Simulation summary

Crystal, Space group, Case, Theory, Result, experiment
In3GaAs4, R3m, "(0001) plane strained biaxially by +1.6%, remaining dimensions unchanged", PBEsol, lowest zone-centre optic mode frequency (negative when imaginary) 36.16 cm-1, -
PbSnTe2, R-3m, -, LAK, lowest zone-centre optic mode frequency (negative when imaginary) -73.63 cm-1, -
W2TiGeSi5, I4mm, -, PET-MAD-S 1.6 (machine-learned potential), lowest zone-centre optic mode frequency (negative when imaginary) 106.2 cm-1, -
Ge3Si5, Cmm2, -, PBEsol, lowest zone-centre optic mode frequency (negative when imaginary) 83.77 cm-1, -
HfC, P63mc, -, PET-OMat-S (machine-learned potential), lowest zone-centre optic mode frequency (negative when imaginary) 81.82 cm-1, -
portlandite (CaH2O2), -, -, PBE+D3(BJ), lowest zone-centre optic mode frequency (negative when imaginary) 249.8 cm-1; ⟨ε∞⟩ 2.734; isotropically averaged refractive index n(λ → ∞) 1.654, refractive index 1.574 (at 589 nm)
Y2F3Cl3, P-6m2, -, PBEsol, lowest zone-centre optic mode frequency (negative when imaginary) -152.9 cm-1, -
Al2TeO6, Cmmm, -, MACE-MPA-0+D3(BJ) (machine-learned potential), lowest zone-centre optic mode frequency (negative when imaginary) 131.1 cm-1, -
LaB6 (lanthanum hexaboride), Pm-3m, at a pressure of 2 GPa, LDA, lowest zone-centre optic mode frequency (negative when imaginary) 194.2 cm-1, -
AsAlNP, R3m, -, PBE, lowest zone-centre optic mode frequency (negative when imaginary) 118.3 cm-1, -
In3AlP4, P-4m2, -, PBEsol, lowest zone-centre optic mode frequency (negative when imaginary) 58.35 cm-1, -
SnSi11, Cm, -, PET-OMat-S (machine-learned potential), lowest zone-centre optic mode frequency (negative when imaginary) 68.94 cm-1, -